DFT results

* N on C's site with added H near the interface of nitrided SiO2 on the polar faces of 4H-SiC, 6.4 Å into the 4H-SiC from interface 1, the Si face, (0001), of 4H-SiC against nitrided SiO2: TASK (remark: one site in one model; one charge is only metastable; the passivant doesn't stay bonded at the defect; the same calculation in HSE06 missed its lab check) ε(+1/0) − E_VBM, 4H-SiC -0.03 eV